First-principles data

Ag at the Σ11 (113)[1-10] symmetric tilt grain boundary in fcc Cu, with 1.18 solute atoms per square nanometre / RPBE (remark: the same calculation in r2SCAN missed its lab check) / strongest-binding-site segregation energy, relative to the most stable site in bulk Cu (negative if bound) -0.21 eV